| Compound | System | Theory | Remark | Theoretical band gap of the slab (before the kick) [eV] |
|---|---|---|---|---|
| bare anatase TiO2(001) | recoil ejection of O from the surface, kick along the outward normal to the O atom, which has 2 O-Ti bonds to the surface and lies 0.01 Å below the highest atom, 1.28 nm² cell at 0 K | DFT (r2SCAN) | on a coarse k-mesh that may miss the band edges | 2.50 |